Q: What does r2SCAN, from the optical spectrum give for rock-salt ZnSe?
A: The free-carrier plasma frequency ω_p is 2.37 eV.

Task: estimate the r2SCAN, from the optical spectrum result for KCa3Nb4O12 (Im-3).
Answer: free-carrier plasma frequency ω_p 4.18 eV